DFT results

Compound; System; Functional; Result
gaseous MoOBr4; name: tetrabromooxomolybdenum; ωB97M-V//ωB97X-D3(BJ); "proportion of Br 4p character in the vertically ionised molecular orbital 100 %; √⟨r²⟩ of the orbital emptied upon vertical ionization 2.4 Å"
gaseous BrF2; name: bromine difluoride; ωB97M-V//ωB97X-D3(BJ); "proportion of Br 4p character in the vertically ionised molecular orbital 69 %; proportion of F 2p character in the vertically ionised molecular orbital 31 %; √⟨r²⟩ of the orbital emptied upon vertical ionization 1.4 Å"